DFT results

Crystal; Symmetry; Theory; Result
ZrWFe intermetallic; Cmcm, No. 63; GGA-PBE; "largest atomic moment 1.32 μB; magnetisation 0.00 T; size of the spin polarisation at Fermi level 0.0 %; lead of parallel spins over the best other order -3 meV per magnetic atom"
KNi2Te2 (potassium nickel telluride); I4/mmm, No. 139; r²SCAN; volume 24 Å³/atom